Calculated properties

At the HSE06 ΔSCF on r2SCAN+rVV10 geometries level, a Pt atom (in a molecule with no bond to the surface; bonded to 8 C) of intact adsorbed Pt(MeCp)Me3 on α-Al2O3 (0001) (hydroxylated, bridging OH: 15.3 nm⁻²) (at a coverage of 0.73/nm²) (remark: not checked against measurements; less sure for a transition metal in a compound) shows a core-level Pt 4f7/2 binding-energy shift (relative to Pt bonded to 8 C in gaseous Pt(MeCp)Me3) of -0.73 eV.